Crystal; Space group; Theory; Result
SrBi₂ScO₆; R3; DFT-r2SCAN; "magnitude of CQ(Sc) 8.69 MHz; highest NQR transition frequency for Sc 1.86 MHz"
La₂MnPt₃Sb₄; P4̄m2; DFT-r2SCAN; "magnitude of CQ(Mn) 16.6 MHz; highest NQR transition frequency for Mn 4.99 MHz"
MgGa2Ge2; P-3m1; DFT-r2SCAN; "magnitude of CQ(Ga) 15.2 MHz; highest NQR transition frequency for Ga 7.59 MHz; EFG Vzz (Ge) 1.75 ×10²¹ V/m²; electric field gradient asymmetry η at the germanium nucleus 0.00; magnitude of CQ(Ge) 8.29 MHz; highest NQR transition frequency for Ge 1.38 MHz"
Rb₄AsH; C2/c; r²SCAN+rVV10; "magnitude of CQ(H) 0.0011 MHz; highest NQR transition frequency for H 0.001 MHz"
MgTiTeO₆; P3̄1c; DFT-r2SCAN; "magnitude of CQ(O) 5.90 MHz; highest NQR transition frequency for O 1.69 MHz"
La2GaBi4; P-4m2; r²SCAN+rVV10; "magnitude of CQ(Ga) 5.45 MHz; highest NQR transition frequency for Ga 2.72 MHz"
BaZn2GeSi; I4mm; DFT-r2SCAN; "magnitude of CQ(Zn) 5.49 MHz; highest NQR transition frequency for Zn 1.48 MHz; EFG Vzz (Ge) 6.79 ×10²¹ V/m²; electric field gradient asymmetry η at the germanium nucleus 0.00; magnitude of CQ(Ge) 32.2 MHz; highest NQR transition frequency for Ge 5.36 MHz"
TiPd5Cu2; Pbam; DFT-r2SCAN; "magnitude of CQ(Cu) 10.1 MHz; highest NQR transition frequency for Cu 5.11 MHz"
NaBiCr₂O₈; I4̄m2; DFT-r2SCAN; "magnitude of CQ(Bi) 49.3 MHz; highest NQR transition frequency for Bi 8.21 MHz"
C18H8Cl2CuI2N2O2; P21/c; r²SCAN+rVV10; "magnitude of CQ(Cu) 15.1 MHz; highest NQR transition frequency for Cu 8.09 MHz; EFG Vzz (O) 12.2 ×10²¹ V/m²; electric field gradient asymmetry η at the oxygen nucleus 0.18; magnitude of CQ(O) 7.56 MHz; highest NQR transition frequency for O 2.25 MHz"
Ba₃Hf₂O₅S₂; I4/mmm; DFT-r2SCAN; "magnitude of CQ(S) 4.73 MHz; highest NQR transition frequency for S 2.37 MHz"
ordered Ba₁.₅Ca₀.₅SbO₃; P3̄m1; DFT-r2SCAN; "magnitude of CQ(Sb) 273 MHz; highest NQR transition frequency for Sb 81.9 MHz; EFG Vzz (O) 6.59 ×10²¹ V/m²; electric field gradient asymmetry η at the oxygen nucleus 0.20; magnitude of CQ(O) 4.08 MHz; highest NQR transition frequency for O 1.21 MHz"